Calculated properties

A substitutional lutetium impurity at the hafnium site paired with a substitutional tantalum impurity at the hafnium site (LuHf–TaHf) in m-hafnium oxide (charge +1, spin 1/2, about C1 symmetry, nucleus: Ta with 7 O at 1.91 to 2.21 Å, part of the defect, 3.71 Å from the atom with the most spin) was studied in hybrid DFT (HSE06), where its net unpaired spin inside the atomic Voronoi polyhedron equals -0.001 electrons, its s-projected spin magnetization within the atom's PAW sphere equals -0.001 electrons and its d-projected spin magnetization within the atom's PAW sphere equals -0.001 electrons.
Within r2SCAN+rVV10, the band of the skeletal bend at C bonded to O and Ru (mixed with the skeletal bend at Ru bonded to seven C and O; the 3rd highest in wavenumber of 3 such; one mode per cell) at the reacting site after the step O-H* + RuCpEt(CO)2 → O-Ru(C5H5)(CO)2* + C2H6 on α-cristobalite SiO2(101) with a single-silanol density of 4.9 nm⁻² (lateral cell size 1.6 nm²) (remark: not checked against measurements; the product may have lower forms) is found to have an integrated IR absorption intensity per cell, polarised along the surface normal of 7.7 km/mol.